Calculated properties

formula; space group; system; functional; remark; result
Hf₂Cd intermetallic; I4/mmm; (101) slab, outermost layer Cd, subsurface Hf; r2SCAN; -; work function 4.1 eV
Y₁₁Sn₁₀ intermetallic; I4/mmm; (001) slab, outermost layer a half-occupied layer of Sn, subsurface 4 Y; r2SCAN; -; work function 4.0 eV
Ba₂ZnTeO₆ (011̄2) surface; R3̄m; outermost layer Ba, subsurface O; r2SCAN; -; vertical relaxation of surface barium (negative towards the centre of the slab) -0.36 Å
barium aluminum silicide Ba₂Al₇Si; P4̄m2; (100) slab, outermost layer BaAl₃Si, subsurface BaAl₄ and, on the other side, outermost layer BaAl₄, subsurface BaAl₃Si; r2SCAN; -; "average surface energy of the two slab faces 0.77 J m-2; average of the principal surface stresses (mean of both faces, tension positive) 0.9 N/m"
barium indium oxide BaIn₂O₄; P2₁/m; missing oxygen atom (VO), at (0.64, 0.25, 0.07) on a 2e lattice site; r2SCAN with HSE06 band edges; further charges may be stable; "(2+/+) level relative to the valence band maximum 2.62 eV; (2+/+) level's depth below the conduction band minimum 1.08 eV; (+/0) level relative to the valence band maximum 2.81 eV; (+/0) level's depth below the conduction band minimum 0.90 eV"
C₆H₁₀Cu₄I₄N₈S₂; P1̄; -; r2SCAN+rVV10; -; "monolayer electron affinity 2.72 eV; monolayer thickness between outermost atomic centers 6.67 Å; center-to-center distance between adjacent layers in the bulk 6.99 Å; distance of closest approach between atoms of different layers 2.50 Å"
Y3Si6N11; P4bm; (100) surface, ending in N over Si; r2SCAN; -; vertical relaxation of surface nitrogen (negative towards the centre of the slab) -0.02 Å
(GaₓAl₁₋ₓ)₂Se₃ (x = 0.875); Cc; randomly substituted solid solution; r2SCAN; -; "average Ga–Se bond length 2.43 Å; average Al–Se bond length 2.41 Å"